Calculated properties

[HSE06 with spin–orbit coupling] ScNbO₄ (C2/m), electron transport: Seebeck coefficient at 600 K and a carrier concentration of 1e+18 cm⁻³ = -602 uV/K, Seebeck coefficient at 600 K and a carrier concentration of 1e+19 cm⁻³ = -405 uV/K, Seebeck coefficient at 600 K and a carrier concentration of 1e+20 cm⁻³ = -215 uV/K, Seebeck coefficient at 600 K and a carrier concentration of 1e+21 cm⁻³ = -70 uV/K
[HSE06 with spin–orbit coupling] K₂NaInAs₂ (Ibam), holes: Seebeck coefficient at 600 K and a carrier concentration of 1e+18 cm⁻³ = 640 uV/K, Seebeck coefficient at 600 K and a carrier concentration of 1e+19 cm⁻³ = 442 uV/K, Seebeck coefficient at 600 K and a carrier concentration of 1e+20 cm⁻³ = 249 uV/K, Seebeck coefficient at 600 K and a carrier concentration of 1e+21 cm⁻³ = 92 uV/K